According to DD-RSH-CAM, a H_i center in ternary skutterudite Ge3Ir2S3 in No. 148 has a transition level ε(+/-) measured from the VBM of 0.18 eV and a transition level ε(+/-) measured down from the CBM of 1.25 eV.
According to r2SCAN+rVV10 with HSE06 band edges, a F_Te center in alpha-As2Te3 (site 4i at 0.28 0 0.34) has a transition level ε(+/-) measured from the VBM of 0.51 eV and a transition level ε(+/-) measured down from the CBM of 0.25 eV.
At the r2SCAN with HSE06 band edges level, a Be_i center in BeO4Zn3 in No. 31 (remark: further charges may be stable) shows a transition level ε(+/0) measured from the VBM of 3.43 eV.
According to HSE06, a H_i center in 3R-MoS2 in No. 160 has a transition level ε(+/0) measured from the VBM of 0.92 eV, a transition level ε(+/0) measured down from the CBM of 0.36 eV, a transition level ε(0/-) measured from the VBM of 1.14 eV and a transition level ε(0/-) measured down from the CBM of 0.15 eV.
At the HSE06 level, an As_S center in marcasite FeS2 shows a transition level ε(0/-) measured from the VBM of 0.99 eV and a transition level ε(0/-) measured down from the CBM of 1.25 eV.
According to HSE06, a Cr_Si center in SiN1.333 glass (mean over sites) (remark: this method failed its lab check in oxides; a learned potential made the glass) has a transition level ε(+/-) measured from the VBM of 1.29 eV and a transition level ε(+/-) measured down from the CBM of 2.91 eV.
According to HSE06, a V_Zn center in O6Sr2WZn in No. 14 (remark: The perfect crystal gains by a distortion that a defect or a carrier set off in another calculation, so it is probably unstable at 0 K, and these numbers are for the undistorted form) has a transition level ε(4+/2+) measured from the VBM of 1.12 eV, a transition level ε(4+/2+) measured down from the CBM of 3.46 eV, a transition level ε(2+/+) measured from the VBM of 1.15 eV and a transition level ε(2+/+) measured down from the CBM of 3.43 eV.
At the r2SCAN with HSE06 band edges level, a V_Zr center in HfO4Zr in No. 4 shows a transition level ε(2-/3-) measured from the VBM of 1.74 eV, a transition level ε(2-/3-) measured down from the CBM of 3.97 eV, a transition level ε(3-/4-) measured from the VBM of 1.84 eV and a transition level ε(3-/4-) measured down from the CBM of 3.86 eV.
At the HSE06 level, an As_Zn center in AsPRb2Zn2 in No. 187 (site 1c at 1/3 2/3 0) (remark: further charges may be stable) shows a transition level ε(0/-) measured from the VBM of 0.96 eV and a transition level ε(0/-) measured down from the CBM of 0.22 eV.
According to r2SCAN with HSE06 band edges, interstitial O in SrNb2O6 in P21/c has a transition level ε(+/0) measured from the VBM of 1.27 eV and a transition level ε(+/0) measured down from the CBM of 3.26 eV.
At the DD-RSH-CAM level, a V_Se center in SbScSe3 in No. 160 (site 3a at 0 0 0.82) (remark: further charges may be stable) shows a transition level ε(2+/2-) measured from the VBM of 0.10 eV and a transition level ε(2+/2-) measured down from the CBM of 1.17 eV.
According to DD-RSH-CAM, a V_S center in α-HgS (remark: further charges may be stable) has a transition level ε(2+/0) measured from the VBM of 1.00 eV and a transition level ε(2+/0) measured down from the CBM of 1.36 eV.
According to HSE06, a V_Ge center in CuGeLa3Se7 in No. 173 has a transition level ε(+/0) measured from the VBM of 0.77 eV and a transition level ε(+/0) measured down from the CBM of 1.38 eV.
At the r2SCAN+rVV10 with HSE06 band edges level, Mn on Si's site in SiS2 in P21/c shows a transition level ε(+/0) measured from the VBM of 0.63 eV and a transition level ε(+/0) measured down from the CBM of 3.45 eV.
According to HSE06, a V_Tb center in PtSbTb in No. 216 (remark: 4f levels left out) has a transition level ε(0/-) measured from the VBM of 0.01 eV, a transition level ε(0/-) measured down from the CBM of 0.80 eV, a transition level ε(-/2-) measured from the VBM of 0.05 eV, a transition level ε(-/2-) measured down from the CBM of 0.77 eV, a transition level ε(2-/3-) measured from the VBM of 0.11 eV and a transition level ε(2-/3-) measured down from the CBM of 0.70 eV.
According to HSE06, a W_Lu center in Lu6O12W in No. 148 (remark: further charges may be stable) has a transition level ε(2+/+) measured from the VBM of 3.22 eV and a transition level ε(2+/+) measured down from the CBM of 1.10 eV.
According to r2SCAN with HSE06 band edges, La on Ba's site in Ba4Sb6O19 in I23 (remark: further charges may be stable) has a transition level ε(+/0) measured from the VBM of 2.73 eV and a transition level ε(+/0) measured down from the CBM of 0.05 eV.
According to r2SCAN with HSE06 band edges, interstitial F in YOF in P21/c (remark: further charges may be stable) has a transition level ε(0/-) measured from the VBM of 1.34 eV and a transition level ε(0/-) measured down from the CBM of 5.31 eV.
At the DD-RSH-CAM level, a Cu_i center in chalcopyrite BCuSe2 shows a transition level ε(+/-) measured from the VBM of 2.19 eV, a transition level ε(+/-) measured down from the CBM of 0.47 eV, a transition level ε(-/2-) measured from the VBM of 2.61 eV and a transition level ε(-/2-) measured down from the CBM of 0.04 eV.
According to HSE06, an Al_Ge center in As4GeNa8 in No. 227 (remark: further charges may be stable) has a transition level ε(+/0) measured from the VBM of 0.23 eV, a transition level ε(+/0) measured down from the CBM of 0.47 eV, a transition level ε(0/-) measured from the VBM of 0.38 eV and a transition level ε(0/-) measured down from the CBM of 0.33 eV.
At the r2SCAN with HSE06 band edges level, a Mn_Hf center in HfO4Sn in No. 65 (remark: further charges may be stable) shows a transition level ε(0/-) measured from the VBM of 2.76 eV, a transition level ε(0/-) measured down from the CBM of 1.36 eV, a transition level ε(-/2-) measured from the VBM of 3.43 eV and a transition level ε(-/2-) measured down from the CBM of 0.69 eV.
According to r2SCAN with HSE06 band edges, a W_La center in low-temperature La2O6W (site 4a at 0.07 0.08 0.92) (remark: further charges may be stable) has a transition level ε(3+/+) measured from the VBM of 3.61 eV, a transition level ε(3+/+) measured down from the CBM of 1.13 eV, a transition level ε(+/0) measured from the VBM of 3.64 eV, a transition level ε(+/0) measured down from the CBM of 1.11 eV, a transition level ε(0/2-) measured from the VBM of 3.75 eV and a transition level ε(0/2-) measured down from the CBM of 0.99 eV.
According to HSE06, a Fe_Sn center in In2P4SnZn in No. 121 has a transition level ε(-/2-) measured from the VBM of 1.07 eV and a transition level ε(-/2-) measured down from the CBM of 0.39 eV.
According to HSE06, the (Ga_Ge–Al_Ge) defect complex in Ge-I has a transition level ε(0/-) measured from the VBM of 0.04 eV, a transition level ε(0/-) measured down from the CBM of 0.71 eV, a transition level ε(-/2-) measured from the VBM of 0.24 eV and a transition level ε(-/2-) measured down from the CBM of 0.51 eV.